Calculated properties

LDA predicts that BeCu2Br4 (space group I-42m, #121) (remark: doubtful: it includes the strain energy of another functional's geometry) has an E_form of -0.78 eV atom⁻¹.
GGA-PBEsol predicts that the (11-20) surface of MgHgI2 (space group R-3m) (6.1 Å film) has a calculated minimum direct energy gap of 2.840 eV.
HSE gives BaCa2Zn11 (space group Immm, #71) a calculated band gap of 0.00 eV.
r2SCAN+D3(BJ)-ATM gives Se substituting for V in InVO4 (space group Cmcm) (1 in 6) (remark: doubtful) a calculated largest gap near E_F of 1.532 eV.
optPBE-vdW gives a neutral Cl interstitial in RbLi2YCl6 (space group R-3) (40-atom cell) a total magnetization of the cell of 1 Bohr magnetons and a largest single-site spin moment (m_max) of 0.385 Bohr magnetons.
PET-MAD-S 1.6 (machine-learned potential) predicts that the (110) facet of Ba2SrCa (space group F-43m, #216) (6.6 Å film) has an E_surf of 0.34 J m⁻².
r²SCAN predicts that the (010) surface of Cu2CdGeSTe3 (space group Cm) (8.4 Å film) has an E_surf of 0.44 J m⁻².
PET-MAD-S 1.6 (machine-learned potential) gives Mg2PdAl (space group P63/mmc, #194) a mean atomic volume of 17.9 Å^3/atom.
DD-r2SCANH predicts that a neutral Al-on-Ga antisite (site 4 of 4) in InGa4AlP6 (space group Pmm2) (24-atom cell) has a calculated largest gap near E_F of 2.297 eV and a calculated energy gap between occupied and unoccupied states of 2.297 eV.
rev-vdW-DF2 predicts that a Br substitutional on Te (Br_{Te}) (site 1 of 4) in Sn5Te7 (space group P-3m1, #164) (1 in 21) (remark: doubtful: it includes the strain energy of another functional's geometry) has an energy of substitution of -1.11 eV.
r2SCAN+D3(BJ) predicts that an atomically thin sheet of Zr2Pt3Se10 (space group C2/m, #12) (1 layer) has a calculated band gap of 0.97 eV.
PBEsol+DMFT gives a neutral missing Fe atom (v_{Fe}) in FeIr2 (space group P21/m, #11) (24-atom cell) a maximum dynamically screened moment of a d shell in the paramagnetic state of 1.551 Bohr magnetons and a largest instantaneous d-shell magnetic moment of 2.296 Bohr magnetons.
GGA-PBEsol gives FeCoPtNi (space group I-4m2, #119) an E_form of -0.10 eV atom⁻¹.
HSE06@PBE gives the (100) surface of Zn2Sn2GeO8 (space group C2/m) (5.2 Å film) an electron affinity χ of 4.58 eV.
GGA-PBEsol predicts that a Zn substitutional on Sn (Zn_{Sn}) in IrSn (space group P-3m1, #164) (1 in 18) has a density of electronic states g(E) within roughly 0.4 eV on either side of the Fermi level of 0.488 states/eV per atom.
HSE predicts that the neutral C self-interstitial (C_{i}) in Sn5Ge6C (space group Cm, #8) (36-atom cell, from the pure elements) (remark: doubtful: it includes the strain energy of another functional's geometry) has an E_form of 1.29 eV.